We ran PBEsol on HSE06 geometries on W on Hf's site next to interstitial O in HfZrO4 in Pc (polar orthorhombic phase, Hf and Zr in alternate (001) planes, charge -1, spin 1/2, about C1 symmetry, nucleus: Hf with 7 O at 2.07 to 2.26 Å, 3.6 Å from the atom with the most spin) (remark: hardly checked against measurements for such a metal; the isotropic part lacks core polarization) and found that its A_iso(¹⁷⁷Hf) is 9.03 MHz and its ¹⁷⁷Hf anisotropic hyperfine parameter b (A∥ = a + 2b) is 0.58 MHz.
We ran r²SCAN on PBEsol geometries on randomly located aluminum vacancy defects (V_Al) in Al3Ni in Pnma (6.2 per 100 lattice sites, or 8% of the Al sites) (remark: the lattice partly rebuilt itself on relaxing; a cell changed shape, which a film might not allow; not fully relaxed) and found that its g(EF), electronic density of states per atom at the Fermi level is 0.28 states/(eV atom).
We ran HISS on V_N + H near the Al2O3/Al0.25Ga0.75N(0001) interface (1.5 Å into the Al0.25Ga0.75N from interface 1, the Ga face, (0001), of Al0.25Ga0.75N against Al2O3) (remark: one site in one model; includes a wider rearrangement of the stack; not checked against measurements) and found that its Eb(H) at constant q = 0 (vs. free H atom, Eb > 0 means bound) is 2.80 eV.
We ran PBEsol on HSE06 geometries on Fe on Si's site in zinc-blende SiGe in F-43m (an ordered alloy, charge -2, spin 2, about Td symmetry, nucleus: Ge with 4 Si at 2.40 Å, 8.21 Å from the atom with the most spin, mean of 24 alike) (remark: a mean over unlike nuclei or directions; the isotropic part lacks core polarization) and found that its a_iso(⁷³Ge) is 0.31 MHz and its anisotropic ⁷³Ge hyperfine coupling constant b (A∥ = a + 2b) is -0.01 MHz.
We ran ωB97M-V/SMD//B3LYP-D4 with no outer waters on [Mo(C5H7O2)(H2O)4]²⁺ dissolved in water (octahedral, quartet, ligand bound by 2 carbonyl O; ligand, in any protonation state: acetylacetonate) and found that its lowest Wiberg bond order from Mo to the ligand's carbonyl O is 0.51, its highest Wiberg bond order from Mo to the ligand's carbonyl O is 0.52, its lowest Mo–OH2 Wiberg bond index is 0.31 and its largest Mo–water Wiberg bond order is 0.35.
When Ni on Ge's site in cristobalite-like GeSe2 in I-42d is calculated with r²SCAN+rVV10 (remark: this charge state isn't settled), the Bader charge on Ni for defect charge state q = +1 is 0.53 e and the Bader charge on Ni for defect charge state q = 0 is 0.53 e.
We ran HISS on a near-interface H-decorated Al_Si defect in the polar-face SiO2/4H-SiC stack (5.9 Å into the 4H-SiC from interface 1, the Si face, (0001), of 4H-SiC against SiO2) (remark: one site in one model; not checked against measurements) and found that its energy change on passivation with the atomic chemical potential set by H2 molecules and the Fermi level at the center of the 4H-SiC bandgap (negative if energy is released) is 1.04 eV.
We ran DD-PBE0 on HSE06 geometries on Y incorporated on the Al sublattice adjacent to Y incorporated on the Al sublattice in corundum (Al2O3) (charge +1, spin 1/2, about C1 symmetry, nucleus: Al with 6 O at 1.80 to 2.01 Å, 1.97 Å from the atom with the most spin) and found that its ²⁷Al CQ is 4.14 MHz and its Voronoi spin population of the atom is -0.009 electrons.
We ran optB88-vdW//rev-vdW-DF2 on O2 adsorbed on the (0001) face of ruthenium after preadsorption of 1.9 C5H4CH3 groups per nm² (1.59 nm² cell) (remark: the same calculation in rev-vdW-DF2 missed its lab check on clean surfaces; an adsorbed state may be short-lived) and found that its E_ads (negative if bound) is -2.28 eV.
We ran r²SCAN+rVV10 on FE PbZr0.5Ti0.5O3 (tetragonal, P4mm, (001) orientation) between the Ir-terminated faces of two IrAl(001) electrodes shorted together (16 cation planes thick, ending in (Zr,Ti)O2 below and PbO above, ordered alloy, CsCl-type IrAl strained to fit the film, abrupt single-domain model, polarized toward the top interface) (remark: not checked against measurements; the electrode is strained by up to 5.7%; sensitive to the k-mesh) and found that its out-of-plane E-field in the film (negative if depolarizing) is -0.3 MV/cm.
When the reaction Zr(CH3CH(CH2)CH3)Br3* → Zr(CH3C(CH2)CH3)Br3* + H* on Al-terminated D023-ZrAl3(110) is calculated with rev-vdW-DF2 (remark: the barrier may be too low, as DFT didn't follow the whole path), the stretched C-H bond length in the TS geometry (bond breaking) is 1.50 Å, the ν‡ (magnitude of the imaginary frequency, fixed slab) is 564 cm^-1, the transition-state net Bader charge of the adsorbate is -1.18 e and the ZPE difference between transition state and initial state is -0.13 eV.
When the reaction SiH2Cl* → SiHCl* + H* (decomposition of an adsorbed fragment; the group's H moves to a surface Ge atom that is two bonds from its site, and its Si atom bonds to a surface Ge atom that is two bonds from its site) at the two atoms of one dimer (Ge-SiH2Cl and Ge-Cl) on otherwise clean Ge(001)-2×1 with its in-plane lattice constant strained by −3.0% (2.41 nm² cell) is calculated with r²SCAN+rVV10 (remark: a state with two lone dangling bonds may have a lower, spin-polarized form), the r(H-Ge), bond formed, in the product geometry is 1.54 Å and the r(Si-Ge), bond formed, in the product geometry is 2.43 Å.